DFT results

HSE06+D3 gives triclinic C<sub>4</sub>H<sub>5</sub>F<sub>3</sub>O<sub>3</sub> (#2) (external pressure of 6 GPa) a lattice constant a of 5.562 Å, a lattice constant b of 5.600 Å, a lattice constant c of 8.714 Å, a density of 2.240 g/cm³ and a mean distance to the nearest neighbour of 1.168 Å.
vdW-DF-cx predicts that Mg3Pd4Sn2 (P-3m1) has a density of states within about 0.2 eV of the Fermi level of 0.293 states/eV per atom.
r2SCAN gives hexagonal Mg<sub>2</sub>Cu<sub>2</sub>PAs (#187) a reflectance at 589 nm of 46.47 %, a refractive index at 589 nm of 4.061, an extinction coefficient at 589 nm of 2.175, a refractive index at 193 nm of 1.494 and an extinction coefficient at 193 nm of 2.118.
HSE06+D3 predicts that Kr (P63/mmc) (+2% uniaxial strain along [1-100], other dimensions held) (remark: without LO-TO splitting) has a top optical phonon of 38 cm⁻¹.
r2SCAN+D3(BJ) predicts that triclinic C<sub>18</sub>H<sub>14</sub>O<sub>2</sub>Se<sub>2</sub> (#2) (biaxially strained by +1.5% in the (010) plane) has a longest distance from C to its first shell of neighbours of 1.418 Å and a strain normal to the (010) plane of -0.434 %.
r2SCAN gives tetragonal Ac<sub>2</sub>HfN<sub>2</sub>S<sub>2</sub> (#139) (+3% axial strain in the [001] direction) an energy relative to the unstrained cell of 7.254 meV/atom and a uniaxial stress, positive in tension of 3.651 GPa.
HSE06 gives tetragonal BeCdPb<sub>2</sub>As<sub>4</sub> (#82) a density of states within about 0.2 eV of the Fermi level of 0.017 states/eV per atom.
r2SCAN+D3(BJ) predicts that In6S2Se2Te5 (C2/m) has a volume of 29 Å³ per atom.
AM05 gives Sc3Ti5P8 (R-3m) a density of states within about 0.4 eV of the Fermi level of 0.527 states/eV per atom.
optB88-vdW predicts that cubic RhBiSe (#198) (external pressure of 3 GPa) (remark: doubtful: the gap is so narrow that the bands may be inverted) has a mean electron mass of 0.34 electron masses.
EAM (force field) gives hexagonal FeCo<sub>3</sub>Ni<sub>3</sub> (#176) (biaxially strained by -2.4% in the (0001) plane) a volume of 11 Å³ per atom.
PBEsol gives orthorhombic MnAg<sub>5</sub> (#38) (remark: not the ground state) a calculated band gap of 0.0 eV.
HSE06 predicts that monoclinic LuTaSe<sub>4</sub> (#13) (external pressure of 1 GPa) has a calculated smallest direct gap of 1.231 eV.
LDA gives PtNb2Te6 (C2/m) a volume of 25 Å³ per atom.
RPA@r2SCAN gives monoclinic RuCuAl<sub>4</sub> (#12) an energy of formation of -0.4 eV per atom.
SevenNet-l3i5 (machine-learned potential) gives Co7RuNi2 (P3m1) a bulk modulus of 201 GPa.